First-principles data

r2SCAN+rVV10 run on RuTiS3 [P2_1/c] finished: enthalpy of formation = -1.1 eV per atom
r²SCAN run on Mn2CaGe2H [P4/mmm] finished: bulk modulus B0 = 71 GPa